Computed values

InP (F-43m) with O on 3.7% of the P sites (7.3×10²⁰ cm⁻³) (periodic array of neutral dopants, at the undoped r2SCAN+rVV10 lattice, no spin-orbit coupling) was studied in TASK on r2SCAN geometries (remark: not checked against measurements; its carriers are neither clearly free nor bound; the conduction band edge is ill-defined), where its shift on doping of the lowest level into which the conduction band edge splits equals -1.333 eV, its spectral weight of the lowest level into which the conduction band edge splits equals 29 %, its shift on doping of the second-lowest level into which the conduction band edge splits equals 0.254 eV and its spectral weight of the second-lowest level into which the conduction band edge splits equals 65 %.

Within DFT (r2SCAN), Si3Ge (space group P-4m2) with 12.5% of the Ge atoms replaced by Te (1.5×10²¹ cm⁻³) (ordered alloy, periodic dopants in charge state q = 0, undoped lattice parameters from r2SCAN, w/o SOC) (remark: not checked against measurements) is found to have a shift on doping of the lowest level into which the conduction band edge splits of -0.530 eV, a spectral weight of the lowest level into which the conduction band edge splits of 79 %, a shift on doping of the second-lowest level into which the conduction band edge splits of 0.239 eV and a spectral weight of the second-lowest level into which the conduction band edge splits of 18 %.

Br-doped 2H-WS2 (P63/mmc) with 1% of S sites substituted (3.7×10²⁰ cm⁻³) (layered bulk, neutral dopants in a periodic supercell, undoped r2SCAN+rVV10 lattice parameters, without SOC) was studied in TASK on r2SCAN+rVV10 geometries (remark: not checked against measurements; its carriers are neither clearly free nor bound; the conduction band edge is ill-defined), where its shift on doping of the lowest level into which the conduction band edge splits (majority spin) equals -0.156 eV, its spectral weight of the lowest level into which the conduction band edge splits (majority spin) equals 45 %, its shift on doping of the second-lowest level into which the conduction band edge splits (majority spin) equals 0.023 eV and its spectral weight of the second-lowest level into which the conduction band edge splits (majority spin) equals 45 %.

Within LAK on r2SCAN+rVV10 geometries, 2H-MoTe2 (P63/mmc) with P on 6.25% of the Te sites (1.6×10²¹ cm⁻³) (bulk layered crystal, periodic array of neutral dopants, at the undoped r2SCAN+rVV10 lattice, no spin-orbit coupling) (remark: not checked against measurements; its carriers are neither clearly free nor bound) is found to have a shift on doping of the lowest level into which the conduction band edge splits of 0.050 eV, a spectral weight of the lowest level into which the conduction band edge splits of 62 %, a shift on doping of the second-lowest level into which the conduction band edge splits of 0.162 eV and a spectral weight of the second-lowest level into which the conduction band edge splits of 25 %.

R3m InGaZnO4 with 25% of the In atoms replaced by Nb (3.1×10²¹ cm⁻³) (crystal with Ga and Zn in separate layers, periodic array of neutral dopants, at the undoped r2SCAN lattice, site symmetry 3m, no spin-orbit coupling) was studied in TASK on r2SCAN geometries (remark: not checked against measurements; another form is close in energy, and other methods may prefer it; dopant states pin the Fermi level, so the carrier count is an estimate), where its shift on doping of the lowest level into which the conduction band edge splits (majority spin) equals 0.068 eV, its spectral weight of the lowest level into which the conduction band edge splits (majority spin) equals 79 %, its shift on doping of the second-lowest level into which the conduction band edge splits (majority spin) equals 0.586 eV and its spectral weight of the second-lowest level into which the conduction band edge splits (majority spin) equals 16 %.

Within HSE06 on r2SCAN geometries, 4H-SiC (P63mc) with Bi on 2.78% of the C sites (1.3×10²¹ cm⁻³) (periodic array of neutral dopants, site beside 4 Si (hexagonal), at the undoped r2SCAN lattice, site symmetry 3m, no spin-orbit coupling) (remark: not checked against measurements; another form is close in energy, and other methods may prefer it; dopant states pin the Fermi level, so the carrier count is an estimate) is found to have a shift on doping of the lowest level into which the conduction band edge splits (majority spin) of -0.418 eV, a spectral weight of the lowest level into which the conduction band edge splits (majority spin) of 53 %, a shift on doping of the second-lowest level into which the conduction band edge splits (majority spin) of -0.034 eV and a spectral weight of the second-lowest level into which the conduction band edge splits (majority spin) of 36 %.

F-43m 3C-SiC with Bi impurities filling 6.25% of the C sites (N_Bi = 3.0×10²¹ cm⁻³) (periodically repeated neutral dopants, lattice constants fixed at the undoped r2SCAN values, no SOC) was studied in HSE06 on r2SCAN geometries (remark: not checked against measurements; its carriers are neither clearly free nor bound; the conduction band edge is ill-defined), where its shift on doping of the lowest level into which the conduction band edge splits equals -1.443 eV, its spectral weight of the lowest level into which the conduction band edge splits equals 30 %, its shift on doping of the second-lowest level into which the conduction band edge splits equals 0.197 eV and its spectral weight of the second-lowest level into which the conduction band edge splits equals 64 %.

Within TASK on r2SCAN geometries, 0.781 at.% Sn-substituted Ge (Fd-3m, impurity density 3.4×10²⁰ cm⁻³) (neutral dopants in a periodic supercell, undoped r2SCAN lattice parameters, without SOC, CBM taken at L) (remark: not checked against measurements) is found to have a shift on doping of the lowest level into which the conduction band edge splits of -0.002 eV, a spectral weight of the lowest level into which the conduction band edge splits of 75 %, a shift on doping of the second-lowest level into which the conduction band edge splits of 0.048 eV and a spectral weight of the second-lowest level into which the conduction band edge splits of 22 %.

3C-SiC (F-43m) with Sn on 1.56% of the C sites (7.6×10²⁰ cm⁻³) (periodic array of neutral dopants, at the undoped r2SCAN lattice, no spin-orbit coupling) was studied in HSE06 on r2SCAN geometries (remark: not checked against measurements), where its shift on doping of the lowest level into which the conduction band edge splits equals -0.164 eV, its spectral weight of the lowest level into which the conduction band edge splits equals 32 %, its shift on doping of the second-lowest level into which the conduction band edge splits equals 0.046 eV and its spectral weight of the second-lowest level into which the conduction band edge splits equals 66 %.

Br-doped 2H-WS2 (P63/mmc) with 2.08% of S sites substituted (7.7×10²⁰ cm⁻³) (layered bulk, neutral dopants in a periodic supercell, undoped r2SCAN+rVV10 lattice parameters, without SOC) was studied in LAK on r2SCAN+rVV10 geometries (remark: not checked against measurements; its carriers are neither clearly free nor bound), where its shift on doping of the lowest level into which the conduction band edge splits (majority spin) equals -0.293 eV, its spectral weight of the lowest level into which the conduction band edge splits (majority spin) equals 25 %, its shift on doping of the second-lowest level into which the conduction band edge splits (majority spin) equals -0.074 eV, its spectral weight of the second-lowest level into which the conduction band edge splits (majority spin) equals 38 %, its shift on doping of the third-lowest level into which the conduction band edge splits (majority spin) equals 0.006 eV and its spectral weight of the third-lowest level into which the conduction band edge splits (majority spin) equals 26 %.

Within LAK on r2SCAN geometries, Ge (Fd-3m) with N on 1.56% of the Ge sites (6.8×10²⁰ cm⁻³) (periodic array of neutral dopants, at the undoped r2SCAN lattice, no spin-orbit coupling, conduction band edge taken at L) (remark: not checked against measurements; the conduction band edge is ill-defined) is found to have a shift on doping of the lowest level into which the conduction band edge splits of -1.197 eV, a spectral weight of the lowest level into which the conduction band edge splits of 8 %, a shift on doping of the second-lowest level into which the conduction band edge splits of -0.058 eV, a spectral weight of the second-lowest level into which the conduction band edge splits of 68 %, a shift on doping of the third-lowest level into which the conduction band edge splits of 0.055 eV and a spectral weight of the third-lowest level into which the conduction band edge splits of 11 %.

SiGe (space group F-43m) doped with 2.2×10²⁰ cm⁻³ N occupying 0.926% of the Si sublattice (ordered alloy, periodic dopants in charge state q = 0, undoped lattice parameters from r2SCAN, w/o SOC) was studied in DFT (r2SCAN) (remark: not checked against measurements), where its shift on doping of the lowest level into which the conduction band edge splits (minority spin) equals -0.002 eV, its spectral weight of the lowest level into which the conduction band edge splits (minority spin) equals 49 %, its shift on doping of the second-lowest level into which the conduction band edge splits (minority spin) equals 0.046 eV and its spectral weight of the second-lowest level into which the conduction band edge splits (minority spin) equals 44 %.

Within LAK on r2SCAN geometries, 3C-SiC (F-43m) with Te on 0.926% of the C sites (4.5×10²⁰ cm⁻³) (periodic array of neutral dopants, at the undoped r2SCAN lattice, no spin-orbit coupling) (remark: not checked against measurements) is found to have a shift on doping of the lowest level into which the conduction band edge splits of -0.403 eV, a spectral weight of the lowest level into which the conduction band edge splits of 30 %, a shift on doping of the second-lowest level into which the conduction band edge splits of 0.000 eV and a spectral weight of the second-lowest level into which the conduction band edge splits of 66 %.

Within DFT (r2SCAN), Ge-doped InAs (F-43m, 6.25% of In sites substituted, 1.1×10²¹ cm⁻³) (neutral dopant repeated periodically, cell clamped at the dopant-free r2SCAN+rVV10 lattice, SO coupling ignored) (remark: not checked against measurements; the doped cell's gap is inverted) is found to have a shift on doping of the lowest level into which the conduction band edge splits of -0.268 eV, a spectral weight of the lowest level into which the conduction band edge splits of 91 %, a shift on doping of the second-lowest level into which the conduction band edge splits of 1.507 eV and a spectral weight of the second-lowest level into which the conduction band edge splits of 7 %.

1.56 at.% Te-substituted Ge (Fd-3m, impurity density 6.8×10²⁰ cm⁻³) (neutral dopants in a periodic supercell, undoped r2SCAN lattice parameters, without SOC, CBM taken at L) was studied in LAK on r2SCAN geometries (remark: not checked against measurements), where its shift on doping of the lowest level into which the conduction band edge splits (majority spin) equals -0.456 eV, its spectral weight of the lowest level into which the conduction band edge splits (majority spin) equals 16 %, its shift on doping of the second-lowest level into which the conduction band edge splits (majority spin) equals -0.056 eV and its spectral weight of the second-lowest level into which the conduction band edge splits (majority spin) equals 76 %.

Within TASK on r2SCAN geometries, heavily doped β-Ga2O3 (C2/m) in which Sb occupies 1.67% of the Ga positions (N_Sb = 6.3×10²⁰ cm⁻³) (neutral dopant in a periodic supercell, site coordinated by 6 O, undoped r2SCAN lattice parameters, Cs site symmetry, without SOC) (remark: not checked against measurements; another form is close in energy, and other methods may prefer it; the conduction band edge is ill-defined) is found to have a shift on doping of the lowest level into which the conduction band edge splits of -1.535 eV, a spectral weight of the lowest level into which the conduction band edge splits of 17 %, a shift on doping of the second-lowest level into which the conduction band edge splits of 0.207 eV and a spectral weight of the second-lowest level into which the conduction band edge splits of 82 %.

Within LAK on r2SCAN geometries, 4H-SiC (P63mc) with Ga on 6.25% of the C sites (3.0×10²¹ cm⁻³) (periodic array of neutral dopants, site beside 4 Si (hexagonal), at the undoped r2SCAN lattice, site symmetry 3m, no spin-orbit coupling) (remark: not checked against measurements; another form is close in energy, and other methods may prefer it; the conduction band edge is ill-defined) is found to have a shift on doping of the lowest level into which the conduction band edge splits (minority spin) of -0.546 eV, a spectral weight of the lowest level into which the conduction band edge splits (minority spin) of 14 %, a shift on doping of the second-lowest level into which the conduction band edge splits (minority spin) of -0.061 eV, a spectral weight of the second-lowest level into which the conduction band edge splits (minority spin) of 11 %, a shift on doping of the third-lowest level into which the conduction band edge splits (minority spin) of 0.263 eV and a spectral weight of the third-lowest level into which the conduction band edge splits (minority spin) of 58 %.

3C-SiC (F-43m) with N on 6.25% of the Si sites (3.0×10²¹ cm⁻³) (periodic array of neutral dopants, at the undoped r2SCAN lattice, site symmetry 3m, no spin-orbit coupling) was studied in DFT (r2SCAN) (remark: not checked against measurements), where its shift on doping of the lowest level into which the conduction band edge splits (minority spin) equals 0.040 eV, its spectral weight of the lowest level into which the conduction band edge splits (minority spin) equals 19 %, its shift on doping of the second-lowest level into which the conduction band edge splits (minority spin) equals 0.298 eV and its spectral weight of the second-lowest level into which the conduction band edge splits (minority spin) equals 64 %.

Within TASK on r2SCAN geometries, antimony-doped 4H-SiC (P6_3mc) containing 1.0×10²¹ cm⁻³ of substitutional Sb_C (2.08% of that sublattice) (neutral dopant in a periodic supercell, hexagonal site with 4 Si neighbors, undoped r2SCAN lattice parameters, 3m site symmetry, without SOC) (remark: not checked against measurements; another form is close in energy, and other methods may prefer it) is found to have a shift on doping of the lowest level into which the conduction band edge splits of -0.566 eV, a spectral weight of the lowest level into which the conduction band edge splits of 24 %, a shift on doping of the second-lowest level into which the conduction band edge splits of -0.069 eV, a spectral weight of the second-lowest level into which the conduction band edge splits of 8 %, a shift on doping of the third-lowest level into which the conduction band edge splits of 0.015 eV and a spectral weight of the third-lowest level into which the conduction band edge splits of 65 %.

3C-SiC (F-43m) with Al on 0.926% of the C sites (4.5×10²⁰ cm⁻³) (periodic array of neutral dopants, at the undoped r2SCAN lattice, no spin-orbit coupling) was studied in LAK on r2SCAN geometries (remark: not checked against measurements), where its shift on doping of the lowest level into which the conduction band edge splits (minority spin) equals -0.043 eV, its spectral weight of the lowest level into which the conduction band edge splits (minority spin) equals 32 %, its shift on doping of the second-lowest level into which the conduction band edge splits (minority spin) equals 0.024 eV and its spectral weight of the second-lowest level into which the conduction band edge splits (minority spin) equals 66 %.

Within TASK on r2SCAN geometries, bismuth-doped 4H-SiC (P6_3mc) containing 1.0×10²¹ cm⁻³ of substitutional Bi_C (2.08% of that sublattice) (neutral dopant in a periodic supercell, hexagonal site with 4 Si neighbors, undoped r2SCAN lattice parameters, 3m site symmetry, without SOC) (remark: not checked against measurements; another form is close in energy, and other methods may prefer it; its carriers are neither clearly free nor bound; the conduction band edge is ill-defined) is found to have a shift on doping of the lowest level into which the conduction band edge splits of -0.666 eV, a spectral weight of the lowest level into which the conduction band edge splits of 20 %, a shift on doping of the second-lowest level into which the conduction band edge splits of -0.128 eV, a spectral weight of the second-lowest level into which the conduction band edge splits of 10 %, a shift on doping of the third-lowest level into which the conduction band edge splits of 0.044 eV and a spectral weight of the third-lowest level into which the conduction band edge splits of 64 %.

Within DFT (r2SCAN), InAs (F-43m) with C on 3.12% of the In sites (5.6×10²⁰ cm⁻³) (periodic array of neutral dopants, at the undoped r2SCAN+rVV10 lattice, no spin-orbit coupling) (remark: not checked against measurements; its carriers are neither clearly free nor bound; the conduction band edge is ill-defined) is found to have a shift on doping of the lowest level into which the conduction band edge splits of -0.430 eV, a spectral weight of the lowest level into which the conduction band edge splits of 68 %, a shift on doping of the second-lowest level into which the conduction band edge splits of 0.681 eV and a spectral weight of the second-lowest level into which the conduction band edge splits of 25 %.

phosphorus-doped 4H-SiC (P6_3mc) containing 1.3×10²¹ cm⁻³ of substitutional P_Si (2.78% of that sublattice) (ordered array of neutral impurities on quasi-cubic (k) sites, 4 nearest-neighbor C, pure host's r2SCAN lattice, local symmetry 3m, spin-orbit coupling neglected) was studied in HSE06 on r2SCAN geometries (remark: not checked against measurements; another form is close in energy, and other methods may prefer it), where its shift on doping of the lowest level into which the conduction band edge splits equals -0.088 eV, its spectral weight of the lowest level into which the conduction band edge splits equals 91 %, its shift on doping of the second-lowest level into which the conduction band edge splits equals 0.017 eV and its spectral weight of the second-lowest level into which the conduction band edge splits equals 8 %.

phosphorus-doped 4H-SiC (P6_3mc) containing 3.0×10²¹ cm⁻³ of substitutional P_Si (6.25% of that sublattice) (ordered array of neutral impurities on quasi-cubic (k) sites, 4 nearest-neighbor C, pure host's r2SCAN lattice, local symmetry 3m, spin-orbit coupling neglected) was studied in HSE06 on r2SCAN geometries (remark: not checked against measurements; another form is close in energy, and other methods may prefer it), where its shift on doping of the lowest level into which the conduction band edge splits equals -0.295 eV, its spectral weight of the lowest level into which the conduction band edge splits equals 32 %, its shift on doping of the second-lowest level into which the conduction band edge splits equals -0.215 eV, its spectral weight of the second-lowest level into which the conduction band edge splits equals 42 %, its shift on doping of the third-lowest level into which the conduction band edge splits equals 0.041 eV and its spectral weight of the third-lowest level into which the conduction band edge splits equals 25 %.